First-principles data

strained cells' levels (r²SCAN, without spin-orbit coupling) run on ZrOTe in P4/nmm finished: holes' deformation potential = 5.3 eV
strained cells' levels (r²SCAN, without spin-orbit coupling) run on Na₂GeP₂ in Ibam finished: holes' deformation potential = 1.4 eV
strained cells' levels (r²SCAN, without spin-orbit coupling) run on ordered InSe₀.₇₅S₀.₂₅ in P6₃mc finished: holes' deformation potential = 2.7 eV
strained cells' levels (r²SCAN, without spin-orbit coupling) run on wurtzite CdS in P63mc finished: holes' deformation potential = 1.5 eV